First-principles data

KCN (space group R3m, rhombohedral) (at 10 GPa) was studied in TM, where its hole conductivity effective mass (directional harmonic mean) equals 3.196 m₀. LuGe3O6H3 (space group R3m) was studied in r²SCAN, where its hole conductivity effective mass (directional harmonic mean) equals 3.244 m₀. Cd3Pb2Se4Te (space group R3m) was studied in BEEF-vdW (remark: doubtful: the gap is so narrow that the bands may be inverted), where its hole conductivity effective mass (directional harmonic mean) equals 0.313 m₀. chalcostibite CuSbS2 (space group Pnma, orthorhombic) (at 1.5 GPa) was studied in r²SCAN, where its hole conductivity effective mass (directional harmonic mean) equals 3.859 m₀. Within GGA-PBEsol, Sr2SiCN4 (space group C2/m, monoclinic) (-2.4% biaxial strain in the (001) plane) is found to have a hole conductivity effective mass (directional harmonic mean) of 1.169 m₀, an energy relative to the unstrained structure of 4.565 meV per atom and an average of the two in-plane principal stresses (tension taken as positive) of -1.479 GPa. Within r²SCAN, CO2 (space group P2_1/c, monoclinic) is found to have a hole conductivity effective mass (directional harmonic mean) of 1.727 m₀. CdC2N2S2 (space group C2/c, monoclinic) was studied in LDA, where its hole conductivity effective mass (directional harmonic mean) equals 1.436 m₀. Within r²SCAN, corundum-type Ga2O3 (+2.4% biaxial strain in the (10-10) plane) is found to have a hole conductivity effective mass (directional harmonic mean) of 1.239 m₀, an energy relative to the unstrained structure of 13.02 meV per atom and an average of the two in-plane principal stresses (tension taken as positive) of 8.936 GPa.